When an O vacancy near the interface of orthorhombic HfO2(100) on amorphous SiO2 (0.3 Å into the orthorhombic HfO2 from interface 1, at a site bonded to 2 Hf + 1 Si) is calculated with HISS (remark: one site in one model; the same calculation in HSE06 missed its lab check), the transition level above valence band of orthorhombic HfO2 (+2/0) is 4.46 eV, the transition level above valence band of orthorhombic HfO2 (0/-1) is 5.74 eV and the transition level above valence band of orthorhombic HfO2 (-1/-2) is 5.87 eV.